Calculated properties

a parallel bilayer of H-MoTe2 sliding from AbA BcB to AbA CaC stacking, at +2% biaxial strain, sites lettered from the bottom, anions in capitals by rev-vdW-DF2 (remark: the same calculation in r2SCAN+rVV10 missed its lab check; sensitive to the choice of valence shells) => shear soliton width (Frenkel-Kontorova model) 2.95 nm
antiparallel-stacked ZrSe2 bilayer (interlayer sliding, AbC AcB → AbC BaC), strain: +2% biaxial, stacking order: bottom → top, anions: uppercase by LDA (remark: the same calculation in r2SCAN+rVV10 missed its lab check) => shear soliton width (Frenkel-Kontorova model) 4.44 nm
R-type 2L-WS2 in a sliding-induced stacking transition from AbA BcB to AbA CaC, strain: -1% biaxial, stacking order: bottom → top, anions: uppercase by optB86b-vdW (remark: the same calculation in r2SCAN+rVV10 missed its lab check; sensitive to the choice of valence shells) => shear soliton width (Frenkel-Kontorova model) 4.50 nm